Computed values

monolayer GaS/Sb(0001) interface
functional: r2SCAN+rVV10 with HSE06 band edges
remark: this method failed a lab check: a barrier's change between two contacts, against spectra
electron barrier: 0.591 eV
hole barrier: 2.68 eV

CuZrGeSi (112) (P4/nmm)
functional: r²SCAN
surface energy: 1.68 J/m2

Fm-3m MnSe(100) on P-4m2 AlGaAs2(001) [zincblende (100)]
functional: r2SCAN+rVV10 with HSE06 band edges
valence offset (film less substrate): -0.277 eV
conduction offset (film less substrate): 0.171 eV

Ni₃Se₂(101̄1)/cubic TaN(100)
functional: r2SCAN+rVV10
work of separation: 1.45 J/m²
shortest distance across: 2.08 Å
contact potential: 1.50 eV

Au₃Pa (Fm3̄m)
functional: r²SCAN
strain at the best match to Si(111) that keeps its symmetry: 8.8 %
smallest cell that fits Si(111) within 2%: 244 Å²
strain at the best simple match to Si(111) that keeps its symmetry: 21.0 %
strain at the best simple match to Si(111): 13.5 %

ZrRu(110)/LuNiSb(110)
functional: r2SCAN+rVV10
shortest distance across: 2.60 Å
interface dipole: 0.660 eV

CoPd/a-HfO₂ gate stack
functional: r²SCAN
remark: a learned potential made the glass
work function of the parted electrode: 4.71 eV
unrelaxed work of separation: 1.50 J/m²

Bi(0001)/Sc₂Se₃(001)
functional: r2SCAN+rVV10
remark: this method failed a lab check: work of separation
work of separation: 0.420 J/m²